Simulation summary

Within HSE06 hybrid DFT, a (10-10)-oriented slab of LaNi2Ga (~11 Å thick, indexed on the ordered crystal's axes, outermost La replaced by Y) is found to have a density of states within about 0.2 eV of the Fermi level of 0.536 states/eV per atom.
Within r2SCAN+D3(BJ), YLuO3 [#161] is found to have a mean electron mass of 0.48 m_e.
Within MACE-MPA-0 (machine-learned potential), a neutral missing O atom (4-fold site) in BaMg2As2O8 [#148] (52-atom supercell, elemental reference states) is found to have a defect formation energy of 2.33 eV.
the (0001) Pd3Cu surface [#194] (11.1 Å thick layer) was studied in r2SCAN+SOC, where its work function equals 5.13 eV.